Within rev-vdW-DF2, the cleavage of adsorbed SiBr2I into adsorbed SiBr2 and one I adatom on the Si-terminated (021) face of TiSi2 in the C49 structure (lattice constants ordered a < c < b) (remark: a lower path, on which other bonds change too, may exist; the barrier may be far too high, as the path may not begin at the reactant's lowest pose) is found to have a Si-I bond length in the transition state (breaking bond) of 3.59 Å, an absolute value of the transition-state imaginary frequency, frozen slab of 112 cm⁻¹, a net QTAIM charge on the adsorbate in the transition state of -0.68 e and a zero-point energy correction to the forward activation energy of -0.01 eV. Within rev-vdW-DF2, SiI2CH3* → SiICH3* + I* on the Si-terminated tetragonal MoSi2(112) surface is found to have a Si-I bond length in the transition state (breaking bond) of 2.90 Å, an absolute value of the transition-state imaginary frequency, frozen slab of 15 cm⁻¹, a net QTAIM charge on the adsorbate in the transition state of -0.26 e and a zero-point energy correction to the forward activation energy of -0.02 eV. SiI3OH(ads) → SiI2OH(ads) + I(ads) on Si-terminated Mo3Si(110) was studied in rev-vdW-DF2 (remark: the barrier may be too low, as DFT didn't follow the whole path), where its Si-I bond length in the transition state (breaking bond) equals 3.95 Å, its absolute value of the transition-state imaginary frequency, frozen slab equals 23 cm⁻¹, its net QTAIM charge on the adsorbate in the transition state equals -0.64 e and its zero-point energy correction to the forward activation energy equals -0.02 eV. the surface dissociation step SiICH2CHCH2* + * → SiCH2CHCH2* + I* on Ni/Si-terminated NiSi(111) was studied in rev-vdW-DF2 (remark: the saddle has no imaginary mode on a rigid slab; the surface itself rearranges), where its Si-I bond length in the transition state (breaking bond) equals 2.67 Å, its net QTAIM charge on the adsorbate in the transition state equals -1.14 e and its zero-point energy correction to the forward activation energy equals -0.01 eV. Within rev-vdW-DF2, the surface dissociation step SiFI3* + * → SiFI2* + I* on Co/Si-terminated CoSi(100) (remark: the barrier may be too low, as DFT didn't follow the whole path) is found to have a Si-I bond length in the transition state (breaking bond) of 3.92 Å, an absolute value of the transition-state imaginary frequency, frozen slab of 18 cm⁻¹, a net QTAIM charge on the adsorbate in the transition state of -0.47 e and a zero-point energy correction to the forward activation energy of 0.00 eV. SiI2N(CH3)2(ads) → SiIN(CH3)2(ads) + I(ads) on Si-terminated NbSi2(10-12) was studied in rev-vdW-DF2, where its Si-I bond length in the transition state (breaking bond) equals 3.24 Å, its absolute value of the transition-state imaginary frequency, frozen slab equals 50 cm⁻¹, its net QTAIM charge on the adsorbate in the transition state equals -0.71 e and its zero-point energy correction to the forward activation energy equals -0.01 eV. the reaction SiFI* → SiF* + I* on Si-terminated CoSi2(111) was studied in rev-vdW-DF2, where its Si-I bond length in the transition state (breaking bond) equals 3.52 Å, its absolute value of the transition-state imaginary frequency, frozen slab equals 113 cm⁻¹, its net QTAIM charge on the adsorbate in the transition state equals -0.08 e and its zero-point energy correction to the forward activation energy equals -0.02 eV.